First-principles data

Q: What does DFT-PBEsol give for the (11-20) surface of MoTa7 [R-3m, rhombohedral] (4.6 Å slab)?
A: The work function Φ is 4.66 eV.